[HSE06] monoclinic HfO2 (P2_1/c, no. 14), substitutional Ni impurity at the Hf site (NiHf), charge -1, spin 1/2, about C1 symmetry, nucleus: Ni with 6 O at 1.86 to 2.22 Å, part of the defect and with the most spin (remark: transition-metal guests' couplings missed their lab check; the ground state is unsure; much of the isotropic part may be the PAW potential's error; the orbital term is left out, and may be large): nickel-61 hyperfine coupling tensor eigenvalue closest to zero = -84.2 MHz, nickel-61 hyperfine interaction tensor eigenvalue of second-largest magnitude = 87.2 MHz, principal component of A(⁶¹Ni) with the largest absolute value = 136 MHz, ⁶¹Ni core-polarisation contact hyperfine term = 103 MHz